With transition-state theory with Eckart tunneling on r2SCAN-D4//ωB97X-D3(BJ), we obtain for the gas-phase reaction Ru(C2H5)Cp(CO)2 + SiH3NHSiH3 → Ru(N(SiH3)2)Cp(CO)2 + C2H6 (second reactant: a molecular model of an imide bridge; surface modeled: silicon nitride) (remark: not checked against measurements; one step's saddle wasn't found in DFT) a log10 of the bimolecular rate constant in cm³/(molecule·s) at 100 °C (high-pressure limit) of -42.4, a log10 of the bimolecular rate constant in cm³/(molecule·s) at 200 °C (high-pressure limit) of -36.8, a log10 of the bimolecular rate constant in cm³/(molecule·s) at 300 °C (high-pressure limit) of -33.0 and a log10 of the bimolecular rate constant in cm³/(molecule·s) at 400 °C (high-pressure limit) of -30.4.
Calculations on gas-phase ligand exchange between SnHCl3 and SiH4 to form SnH2Cl2 and SiH3Cl with transition-state theory with Eckart tunneling on CCSD(T)//ωB97X-D3(BJ) (remark: not checked against measurements; its basis overbinds saddles with such heavy atoms, so the barrier is probably too low) yield a log10 of the bimolecular rate constant in cm³/(molecule·s) at 100 °C (high-pressure limit) of -33.8, a log10 of the bimolecular rate constant in cm³/(molecule·s) at 200 °C (high-pressure limit) of -29.4, a log10 of the bimolecular rate constant in cm³/(molecule·s) at 300 °C (high-pressure limit) of -26.5 and a log10 of the bimolecular rate constant in cm³/(molecule·s) at 400 °C (high-pressure limit) of -24.4.
Calculations on gas-phase ligand exchange between SiF4 and SiCl4 to form SiClF3 and SiCl3F with transition-state theory with Eckart tunneling on r2SCAN-D4//ωB97X-D3(BJ) (remark: not checked against measurements) yield a log10 of the bimolecular rate constant in cm³/(molecule·s) at 100 °C (high-pressure limit) of -37.8, a log10 of the bimolecular rate constant in cm³/(molecule·s) at 200 °C (high-pressure limit) of -32.8, a log10 of the bimolecular rate constant in cm³/(molecule·s) at 300 °C (high-pressure limit) of -29.5 and a log10 of the bimolecular rate constant in cm³/(molecule·s) at 400 °C (high-pressure limit) of -27.2.
Calculations on the protonolysis reaction Mo(CH2CHCH2)4(g) + N2H4(g) → Mo(CH2CHCH2)3(NH2NH)(g) + CH3CHCH2(g) with transition-state theory with Eckart tunneling on r2SCAN-D4//ωB97X-D3(BJ) (remark: the same calculation in ωB97M-V missed its lab check on rates) yield a log10 of the bimolecular rate constant in cm³/(molecule·s) at 100 °C (high-pressure limit) of -22.9, a log10 of the bimolecular rate constant in cm³/(molecule·s) at 200 °C (high-pressure limit) of -21.1, a log10 of the bimolecular rate constant in cm³/(molecule·s) at 300 °C (high-pressure limit) of -19.9 and a log10 of the bimolecular rate constant in cm³/(molecule·s) at 400 °C (high-pressure limit) of -19.0.
With transition-state theory with Eckart tunneling on ωB97M-V//ωB97X-D3(BJ), we obtain for gas-phase ligand exchange between WOF4 and SiCl(CH3)3 to form WOClF3 and SiF(CH3)3 (remark: not checked against measurements) a log10 of the bimolecular rate constant in cm³/(molecule·s) at 100 °C (high-pressure limit) of -23.1, a log10 of the bimolecular rate constant in cm³/(molecule·s) at 200 °C (high-pressure limit) of -21.5, a log10 of the bimolecular rate constant in cm³/(molecule·s) at 300 °C (high-pressure limit) of -20.4 and a log10 of the bimolecular rate constant in cm³/(molecule·s) at 400 °C (high-pressure limit) of -19.6.
With transition-state theory with Eckart tunneling on r2SCAN-D4//ωB97X-D3(BJ), we obtain for the gas-phase oxidative-addition pathway from RuCl2(CO)2 + CH3OH to RuH(CH3O)Cl2(CO)2 (remark: the same calculation in ωB97M-V missed its lab check on rates; may be far slower at low pressure; the pair may be trapped as a complex) a log10 of the bimolecular rate constant in cm³/(molecule·s) at 100 °C (high-pressure limit) of -29.4, a log10 of the bimolecular rate constant in cm³/(molecule·s) at 200 °C (high-pressure limit) of -26.3, a log10 of the bimolecular rate constant in cm³/(molecule·s) at 300 °C (high-pressure limit) of -24.1 and a log10 of the bimolecular rate constant in cm³/(molecule·s) at 400 °C (high-pressure limit) of -22.6.
With transition-state theory with Eckart tunneling on PW6B95-D3(BJ)//ωB97X-D3(BJ), we obtain for the gas-phase reaction of PtCl2(CO)2 with (CH3)2NNH2 to form Pt(CH3N(CH3)NH)Cl(CO)2 by proton transfer and HCl elimination (remark: the same calculation in ωB97M-V missed its lab check on rates) a log10 of the bimolecular rate constant in cm³/(molecule·s) at 100 °C (high-pressure limit) of -35.3, a log10 of the bimolecular rate constant in cm³/(molecule·s) at 200 °C (high-pressure limit) of -31.2, a log10 of the bimolecular rate constant in cm³/(molecule·s) at 300 °C (high-pressure limit) of -28.5 and a log10 of the bimolecular rate constant in cm³/(molecule·s) at 400 °C (high-pressure limit) of -26.6.
Calculations on the gas-phase reaction Hf(CH3O)(MeCp)2(CH3) + Si(O)(OSiH3)2 → Hf(OSi(OSiH3)2(cyclo[C(CH3)CHCHCHCH]))(CH3O)(MeCp)(CH3) (second reactant: a molecular model of a silanone, which is an Si=O; surface modeled: silica) with transition-state theory with Eckart tunneling on ωB97M-V//ωB97X-D3(BJ) (remark: not checked against measurements) yield a log10 of the bimolecular rate constant in cm³/(molecule·s) at 100 °C (high-pressure limit) of -17.7, a log10 of the bimolecular rate constant in cm³/(molecule·s) at 200 °C (high-pressure limit) of -17.4, a log10 of the bimolecular rate constant in cm³/(molecule·s) at 300 °C (high-pressure limit) of -17.1 and a log10 of the bimolecular rate constant in cm³/(molecule·s) at 400 °C (high-pressure limit) of -16.9.